Cr7Se9Br3 (space group P1) by r²SCAN => volume 22.3 A^3/atom
BaIr intermetallic (space group P4/mmm, no. 123) by r²SCAN => volume 26.6 A^3/atom
PbSnS2 (lead tin sulfide) (space group Pmc2_1, no. 26) by HSE => theoretical VBM–CBM gap 1.28 eV [experiment: PbSnS2 (Pnma): optical gap = 1.05 eV]
Na2BaGe4 (sodium barium germanide) (space group I-42m, no. 121) by HSE => theoretical VBM–CBM gap 1.36 eV
MnPdAc2O6 (manganese palladium actinium oxide) (space group R-3, no. 148) by r2SCAN+U => heat of formation -2.62 eV/atom
ZnFe(CO3)2 (space group R-3, no. 148) by r2SCAN+U => heat of formation -1.64 eV/atom
TlFeF4 (thallium iron fluoride) (space group C2/c, no. 15) by r2SCAN+U => heat of formation -2.45 eV/atom
ZnBeS2 (zinc beryllium sulfide) (space group I-42d, no. 122) by r²SCAN => theoretical direct gap Eg^dir 3.56 eV
Ba2PdTe (barium palladium telluride) (space group R-3m, no. 166) by HSE => theoretical VBM–CBM gap 1.10 eV
tetragonal TlInSe2 (space group I4/mcm, no. 140) by r2SCAN+rVV10 => reaction energy ΔE_rxn for decomposition releasing Se(s) 1.33 eV per Se atom, first-step mass loss due to Se release 33.1 %
RbLiMgI4 (rubidium lithium magnesium iodide) (space group I-4, no. 82) by HSE => theoretical VBM–CBM gap 4.82 eV
Tl3Fe3O3(AsO4)2 (space group C2, no. 5) by r²SCAN => crystal density 5.85 g/cc, formation energy ΔEcp relative to the most competing phases 53 meV per atom, atomisation energy per atom 4.37 eV/atom